At the DFT (r2SCAN) level, TaVW2B6 (tantalum vanadium tungsten boride) [Amm2] shows a volume of 9.2 Å³/atom.
According to hybrid DFT (HSE06), Lu3O3(BO3) [C2/m] has a calculated band gap of 6.01 eV.